Computed values

## MoSi2 (I4/mmm), Nb on Mo's site, rich limits set by the pure elements or spontaneous vacancies, ignoring other compounds
optB86b-vdW on r2SCAN geometries results
remark: not checked against measurements; may not be converged with the cell's size
defect formation energy of dissolved Nb, Mo-rich chemical potentials, bulk Nb reference: 0.10 eV
defect formation energy of dissolved Nb, Si-rich chemical potentials, bulk Nb reference: -1.28 eV

## TaN (tantalum nitride) (P-6m2), iron replacing nitrogen (FeN), chemical potentials bounded by the elemental phases or spontaneous vacancy formation, competing compounds not considered
PBEsol on r2SCAN geometries results
remark: not checked against measurements; may not be converged with the cell's size
defect formation energy of dissolved Fe, Ta-rich chemical potentials, bulk Fe reference: 6.38 eV
defect formation energy of dissolved Fe, N-rich chemical potentials, bulk Fe reference: 9.05 eV

## Ta₅N₆ (tantalum nitride) (P6₃/mcm), titanium replacing tantalum (TiTa), most stable of the symmetry-inequivalent sites
PBEsol on r2SCAN geometries results
remark: not checked against measurements
Ti impurity formation energy, referenced to bulk Ti and bulk Ta: -1.65 eV

## V₂N (divanadium nitride) (P-31m), tin replacing nitrogen (Sn_{N}), most stable of the symmetry-inequivalent sites
PBEsol on r2SCAN geometries results
remark: not checked against measurements
Sn impurity formation energy, referenced to bulk Sn and N₂: 9.37 eV

## Ti₅Si₃ (pentatitanium trisilicide) (P6₃/mcm), indium replacing titanium (InTi), most stable of the symmetry-inequivalent sites
optB86b-vdW on r2SCAN geometries results
remark: not checked against measurements
In impurity formation energy, referenced to bulk In and bulk Ti: 1.84 eV

## an extra Ag atom in hydrogenated amorphous silicon nitride (SiN:H) with 20% H, charge 0, mean over cells' lowest sites
r2SCAN+rVV10 on r2SCAN geometries results
remark: not checked against measurements; the glass is a bond-switching model; the glass settled further in some cells
formation energy in the Ag-rich limit (bulk Ag reference): 2.03 eV
E_sol vs. isolated Ag atom: -1.14 eV

## RuTi (Pm-3m), interstitial F, most stable site, F next to 2 Ru and 4 Ti, F taken from F2 gas
r2SCAN+rVV10 on rescaled r2SCAN geometries results
remark: not checked against measurements
E_sol (no ZPE): 0.60 eV
energy of solution corrected for zero-point vibrations using r2SCAN frequencies: 0.62 eV

## Na₂Si₂O₅ (amorphous), one H2O molecule, lowest-energy solute site in one amorphous cell, centred 1.42 Å from the nearest atom of the solute-free host, minimum solute–host separation r(H–O) = 1.56 Å
rev-vdW-DF2 on r2SCAN+rVV10 geometries results
remark: not checked against measurements; a learned potential made the glass; bonds of the glass change; for the intact gas, which may also react with the glass
incorporation energy relative to the isolated gas species (negative if bound): -1.18 eV

## GeS₂ (amorphous), one HF molecule, lowest-energy solute site in one amorphous cell, centred 2.86 Å from the nearest atom of the solute-free host, minimum solute–host separation r(H–S) = 2.09 Å
rev-vdW-DF2 on r2SCAN+rVV10 geometries results
remark: not checked against measurements; a learned potential made the glass
incorporation energy relative to the isolated gas species (negative if bound): -0.43 eV

## NbC (Fm-3m), Pt on Nb's site
DFT (r2SCAN) results
remark: not checked against measurements
Pt impurity formation energy, referenced to bulk Pt and bulk Nb: 5.04 eV

## nickel interstitial in amorphous ZnSnO₃, +2 charge state, Fermi level at the middle of the gap, averaged over supercells using the most stable site in each
HSE06 on r2SCAN geometries results
remark: not checked against measurements; a learned potential made the glass
E_sol vs. isolated Ni atom: -6.00 eV

## ZrB₂ (zirconium diboride) (P6/mmm), bismuth replacing boron (BiB), chemical potentials bounded by the elemental phases or spontaneous vacancy formation, competing compounds not considered
PBEsol on r2SCAN geometries results
remark: not checked against measurements; may not be converged with the cell's size
defect formation energy of dissolved Bi, Zr-rich chemical potentials, bulk Bi reference: 8.15 eV
defect formation energy of dissolved Bi, B-rich chemical potentials, bulk Bi reference: 9.77 eV

## an extra Ti atom in amorphous Si3N4, charge +4, Fermi level at mid-gap, mean over cells' lowest sites
DD-PBE0 on r2SCAN geometries results
remark: not checked against measurements; a learned potential made the glass; the guest binds to a flaw of the glass in some cells
E_sol vs. isolated Ti atom: -1.73 eV

## Ni₂Si (dinickel silicide) (Pnma), tin replacing silicon (SnSi), chemical potentials bounded by the elemental phases or spontaneous vacancy formation, competing compounds not considered
optB86b-vdW on r2SCAN geometries results
remark: not checked against measurements
defect formation energy of dissolved Sn, Ni-rich chemical potentials, bulk Sn reference: 0.08 eV
defect formation energy of dissolved Sn, Si-rich chemical potentials, bulk Sn reference: 1.69 eV

## IrO₂ (iridium oxide) (P4₂/mnm), zirconium replacing iridium (ZrIr), chemical potentials bounded by the elemental phases or spontaneous vacancy formation, competing compounds not considered
RPBE on r2SCAN geometries results
remark: not checked against measurements
defect formation energy of dissolved Zr, Ir-rich chemical potentials, bulk Zr reference: -6.86 eV
defect formation energy of dissolved Zr, O-rich chemical potentials, bulk Zr reference: -8.69 eV

## amorphous Ta2O5, one Kr atom, at one cell's lowest site, centred 2.34 Å from the nearest atom of the undisturbed glass, closest contact Kr to O 2.70 Å
rev-vdW-DF2 on r2SCAN+rVV10 geometries results
remark: not checked against measurements; a learned potential made the glass
incorporation energy relative to the isolated gas species (negative if bound): 1.26 eV